{"formula": "PtAg6", "sg": "I4/mmm", "case": "on the lattice of NiAg6", "xc": "r²SCAN", "average DOS within approximately ±0.2 eV of the Fermi level [states/eV per atom]": 0.285}